DFT results

PBEsol run on boundary diffusion of Mo in hcp Ru along the (11-22)[1-100] symmetric tilt boundary (remark: the same calculation in r2SCAN missed its lab check) finished: substitutional molybdenum energy relative to the most stable molybdenum state there = 0.00 eV, ΔE(Mo_Ru–V_Ru) vs. the lowest-energy Mo configuration there = 2.42 eV
r2SCAN run on Mo diffusion in fcc Rh (bulk) (remark: this method missed its lab check) finished: substitutional molybdenum energy relative to the most stable molybdenum state there = 0.00 eV, ΔE(Mo_Rh–V_Rh) vs. the lowest-energy Mo configuration there = 1.73 eV